Computed values

formula & symmetry & experimental value & method & remark & second-order elastic constant C11 [GPa] & second-order elastic constant C12 [GPa] & second-order elastic constant C13 [GPa] & second-order elastic constant C33 [GPa] & second-order elastic constant C44 [GPa] & second-order elastic constant C66 [GPa] \\
\hline
antiferroelectric potassium cyanide & - & - & AM05 & in the model cell's axes, which needn't be the real crystal's & 24.2 & 4.0 & 14.5 & 35.2 & 1.3 & 4.8 \\
tetragonal sodium tetrahydroborate & No. 137 & - & LDA & in the model cell's axes, which needn't be the real crystal's & 53.5 & 12.0 & 13.7 & 57.6 & 10.4 & 12.4 \\
boron carbide (B4C) & No. 8 & - & rVV10 & in the model cell's axes, which needn't be the real crystal's & 502 & 92.2 & 90.6 & 548 & 208 & 187 \\
body-centered tetragonal indium & - & C11 44.5 GPa (single crystal, 293 K), C12 40 GPa (single crystal), C13 40.5 GPa (single crystal, 293 K), C33 45.15 GPa (tetragonal, single crystal, 300 K, adiabatic), C44 6.55 GPa (single crystal, 293 K), C66 12.2 GPa (tetragonal, single crystal, 300 K, adiabatic) & rVV10 & in the listed cell's axes, as a mean over any domains of the calculated Fm-3m structure & 40.2 & 28.7 & 33.8 & 35.1 & 5.8 & 0.65 \\
Cs & Im-3m & C11 2.47 GPa (bcc), C12 2.06 GPa (cubic, single crystal, 78 K), C44 1.5 GPa (bcc, 298 K) & revPBE+D3 & from a calculation that gave no moduli & 2.2 & 1.8 & 1.8 & 2.2 & 1.5 & 1.5 \\
NbSe3 & P21/m & - & BLYP & it relaxed far from the starting structure; from a calculation that gave no moduli & 0.3 & 0.8 & 2.4 & 19.4 & 12.3 & 1.5 \\
inverse spinel iron orthotitanate & No. 74 & - & vdW-DF-cx & in the model cell's axes, which needn't be the real crystal's & 213 & 130 & 143 & 225 & 42.6 & 27.0 \\